First-principles data

With GGA-PBEsol, we obtain for the Pt monomer on monolayer WSe2 (remark: the same calculation in r2SCAN+rVV10 missed its lab check on barriers) a ΔE_hop, easy direction of 0.628 eV.
Calculations on a vacancy of In in bixbyite In2O3 [Ia-3] (on the In site with 6 O neighbours at a mean 2.18 Å, net spin 1 μB at charge -2 and 0 μB at charge -3, in a metastable form at charge -2) with DD-r2SCAN (remark: one charge is never the lowest (negative U)) yield a charge-state transition level (2-/3-) referenced to the VBM of 2.32 eV and a charge-state transition level (2-/3-) under the CBM of 1.20 eV.
With CCSD(T) with measured sublimation enthalpies, we obtain for the reaction Ru(CH2CHCHCH2)(CO)3(g) + 11 H2O(g) → Ru(s) + 7 CO2(g) + 14 H2(g) a reaction enthalpy at 298 K of 3.53 eV.
With rev-vdW-DF2, we obtain for Cl adatom layer on NiAl(110) terminated by both Al and Ni atoms (surface cell area 0.94 nm²) (remark: lies above a mixture of thinner and denser layers in rev-vdW-DF2) a work function at a coverage of 3.2 per nm² of 4.98 eV, an average Bader charge per adsorbate at a coverage of 3.2 nm⁻² of -0.70 e, a work function at a coverage of 4.3 per nm² of 5.01 eV, an average Bader charge per adsorbate at a coverage of 4.3 nm⁻² of -0.72 e, a work function at a coverage of 5.3 per nm² of 5.09 eV and an average Bader charge per adsorbate at a coverage of 5.3 nm⁻² of -0.72 e.
With PW6B95-D3(BJ)//ωB97X-D3(BJ), we obtain for the gas-phase protolysis Ir(Me-amd)(CO)2 + N2H4 → Ir(NH2NH)(CO)2 + HMe-amd (HMe-amd: N,N'-dimethylacetamidine, Me-amd: N,N'-dimethylacetamidinate) (remark: the same calculation in ωB97M-V missed its lab check on activation energies; the saddle lies below the separated products) an activation enthalpy at 298 K relative to the separated reactants on the singlet surface of -9.5 kJ/mol.
With r²SCAN, we obtain for a Si dangling bond (backed by two N and one O) with added OH near the interface of Si4O5N2 on Si(001) (4.1 Å into the amorphous Si4O5N2 from interface 1) (remark: one site in one model; shallow levels aren't counted; a lower structure may be missing) a most stable charge state over the full Si bandgap of 0.00 e.
Calculations on an O atom (bonded to 2 Ga and 1 Zn; 2.72 Å from the defect) at interstitial H (charge -1; as H on metal; nearest metals Zn at 1.6 Å, Zn at 2.0 Å, Zn at 2.6 Å, Ga at 3.1 Å and Ga at 3.2 Å) in low-density a-InGaZnO4 model with ρ = 5.53 g·cm⁻³ with HSE06 on r2SCAN geometries (remark: such values missed their lab check; a learned potential made the glass; usually not the lowest form at this charge) yield a ¹⁷O quadrupolar coupling constant C_Q of -5.37 MHz.
Calculations on Br⁻ production by DEA to gas-phase WBr3 with WBr2 as the neutral fragment with B2GP-PLYP-D3(BJ)//ωB97X-D3(BJ) (remark: not checked against measurements) yield a thermochemical threshold at 0 K of 0.69 eV.
With r2SCAN+rVV10, we obtain for GaMe3 adsorbed on bare Ge(100), with buckled dimers (p(2×2)) (coverage 0.78 per nm², intact) (remark: distant slab atoms move, so it may depend on the cell's size; at best metastable, as a reacted form is lower in r2SCAN+rVV10) a shortest adsorbate–surface Ga–Ge distance of 2.67 Å and a largest Ga-C bond length change upon adsorption of 0.031 Å.
With HISS, we obtain for amorphous indium zinc oxide (1:5 In:Zn) with one O replaced by N (O site originally coordinated by Zn (1.94 Å) and two In (2.09, 2.25 Å), EF at the CBM, referenced to ½N2 and ½O2) (remark: a learned potential made the glass; not checked against measurements, and a related check on crystals missed; a single hole may be bound too weakly; one site in one model; may include the glass's own relaxation) a formation energy in charge state 0 of 4.81 eV.
Calculations on a Ga atom (bonded to 4 O; to 5 O without the defect; 2.13 Å from the defect) at an O vacancy (charge 0; the missing O was bonded to 3 Ga; nearest metals Ga at 1.5 Å, Ga at 1.8 Å, Ga at 2.1 Å, Ga at 3.2 Å and Ga at 3.5 Å) in amorphous In-Ga oxide (In:Ga = 1:5) with LAK on r2SCAN geometries (remark: such values missed their lab check; a learned potential made the glass) yield a NQCC C_Q for Ga-71 of -20.1 MHz.
With ωB97M-V/SMD//B3LYP-D4, we obtain for the aqueous cleavage of the Zr-O bond of Zr(OH)3-OZr(OH)3 (a cluster model of ZrO2) by HF2⁻ with NH4⁺ (3 further explicit waters, etchant at 1 mol/L, its parts already together, a path on which the metal first binds the new group) (remark: this method missed its lab check; rough, as its top isn't a saddle; the metal has fewer neighbors than in many solids, so may react far more easily than its film; the metal may hold too few waters; ωB97M-V's barriers on metals are below measured ones; forms with a further bridge, which can be much lower, were left out) a gas-phase electronic term ΔE‡_gas of the Gibbs energy of activation at 25 °C of 96.4 kJ/mol, a continuum solvation contribution to ΔG‡ at 25 °C of -40.5 kJ/mol, a vibrational zero-point term in the activation Gibbs energy at T = 25 °C of -0.1 kJ/mol, a thermal contribution to the activation enthalpy (excluding zero-point energy) at 25 °C of 0.7 kJ/mol and an entropic barrier −TΔS‡ at 25 °C of -2.9 kJ/mol.
Calculations on the reaction pyridine → C5H5N* (in which the surface's Si-Si bond parts) on H-terminated Si(100)-(2×1), one H per surface dimer atom (1.18 nm² supercell) with r2SCAN+rVV10 (remark: this method missed its lab check on barriers) yield an energy barrier with respect to the adsorbed state of 0.91 eV and a transition-state energy relative to the separated reactants of 0.61 eV.
With HSE, we obtain for interstitial H in amorphous In-Ga-Zn-O with an In:Ga:Zn atomic ratio of 5:1:6 (number of atoms: 162, sample index: 7, Fermi level: CBM, reference: ½H2) (remark: a learned potential made the glass; not checked against measurements; includes a lasting rearrangement of the glass) a most-stable-site formation energy (charge -1, OH plus two adjacent trapped electrons) of -0.16 eV.
With ωB97M-V//ωB97X-D3(BJ), we obtain for the gas-phase dissociation Si(OH)(OtBu)3 → Si(OtBu)3 + OH (remark: not checked against measurements) a dissociation energy at 0 K of 5.99 eV.
With scalar-relativistic r2SCAN, we obtain for the aluminum–gold neutral-atom pair in isolation (lowest state found, referenced to the free atoms) (remark: not checked against measurements) a pair interaction energy at an interatomic distance of 1.2 Å of 48.54 eV, a pair interaction energy at an interatomic distance of 1.3 Å of 30.03 eV, a pair interaction energy at an interatomic distance of 1.4 Å of 18.12 eV, a pair interaction energy at an interatomic distance of 1.5 Å of 10.34 eV, a pair interaction energy at an interatomic distance of 1.6 Å of 5.214 eV and a pair interaction energy at an interatomic distance of 1.8 Å of -0.406 eV.